Simulation summary

HfZrSi2O8 in I-4m2, Ta substitutional on Hf, 1-in-4 replacement / SevenNet-0 (machine-learned potential) / substitutional energy 2.57 eV
rock-salt HfN in Fm-3m, Nb substitutional on Hf, 1-in-27 replacement / GGA-PBEsol (remark: doubtful: it includes the strain energy of another functional's geometry) / substitutional energy 1.56 eV
Li9Al4 in P-1, Fe substitutional on Al (site 2 of 2), 1-in-8 replacement / GGA-PBEsol (remark: doubtful: it includes the strain energy of another functional's geometry) / substitutional energy 2.07 eV
MoSnS4 in P-6m2, Sb substitutional on Sn, 1-in-4 replacement / r2SCAN+D3(BJ) / substitutional energy 1.02 eV
Ti2CN in R-3m, F substitutional on N, 1-in-7 replacement / r²SCAN / substitutional energy -0.93 eV
ordered Sn0.5Si0.5C in P3m1, Sb substitutional on Sn (site 1 of 2), 1-in-8 replacement / PBEsol+D3(BJ) (remark: doubtful: it includes the strain energy of another functional's geometry) / substitutional energy 1.60 eV
ScCu3In2O6 in C2/m, N substitutional on O (site 1 of 2), 1-in-18 replacement / GGA-PBEsol / substitutional energy 3.99 eV
Ge2SiC in P-4m2, Sb substitutional on Ge, 1-in-16 replacement / LDA (remark: doubtful: it includes the strain energy of another functional's geometry) / substitutional energy 1.48 eV
TaNbCN in P3m1, P substitutional on C, 1-in-9 replacement / MACE-MPA-0 (machine-learned potential) / substitutional energy 1.24 eV
ordered Hf0.5Zr0.5 in P-6m2, Sc substitutional on Hf, 1-in-18 replacement / PET-MAD-S 1.6 (machine-learned potential) / substitutional energy -0.08 eV
willemite-II Si3N4 in I-43d, C substitutional on N, 1-in-16 replacement / GGA-PBE (remark: doubtful: it includes the strain energy of another functional's geometry) / substitutional energy 2.86 eV
W3GeSi5 in Fmm2, As substitutional on Si (next to 3 Ge, 2 Si and 5 W), 1-in-15 replacement / PET-OMAD-S (machine-learned potential) / substitutional energy 1.00 eV
Al5PAs2Sb2 in P1, Ge substitutional on As (site 1 of 2), 1-in-6 replacement / GGA-PBE (remark: doubtful) / substitutional energy 1.50 eV
FeCoPtNi in Pmmm, Ag substitutional on Co, 1-in-8 replacement / GGA-PBE (remark: doubtful: it includes the strain energy of another functional's geometry) / substitutional energy 0.91 eV
ZnSiN2 in R3m, Al substitutional on Si, 1-in-7 replacement / GGA-PBEsol / substitutional energy -0.60 eV
tetragonal rutile SnO2, F substitutional on O, (001)-oriented, in-plane biaxial strain of +2%, 1 of 16 sites doped / SevenNet-0 (machine-learned potential) / substitutional energy -0.12 eV
BiSbSe2Te in Cm, S substituting for Se (site 1 of 4), 1 in 12 / rev-vdW-DF2 / substitutional energy -0.06 eV
TiTaMo6 in P4/mmm, Pb substitutional on Ti, 1-in-4 replacement / WC (remark: doubtful: it includes the strain energy of another functional's geometry) / substitutional energy 3.32 eV
CdHg2SeTe2 in P3m1, Cl substituting for Se, 1 in 4 / MACE-MPA-0 (machine-learned potential) / substitutional energy -0.41 eV
LiMg2Pt in R-3m, In substituting for Li, under +2% of biaxial strain in the (111) plane, 1 in 8 / GGA-PBEsol (remark: doubtful: it includes the strain energy of another functional's geometry) / substitutional energy 0.48 eV
Cs2LiCl3 in P21/m, Se substituting for Cl (7-fold site), 1 in 12 / GGA-PBE / substitutional energy 3.14 eV
ScGe2SbTe5 in P3m1, Ga substitutional on Ge (site 2 of 2), 1-in-8 replacement / r²SCAN (remark: doubtful: it includes the strain energy of another functional's geometry) / substitutional energy -0.21 eV
rutile-type ZrO2 in P42/mnm, Hf substituting for Zr, 1 in 8 / GGA-PBE (remark: doubtful: it includes the strain energy of another functional's geometry) / substitutional energy -0.24 eV
SiAl7 in P4/mmm, Hg substitutional on Si, 1-in-8 replacement / GGA-PBE (remark: doubtful: it includes the strain energy of another functional's geometry) / substitutional energy 0.34 eV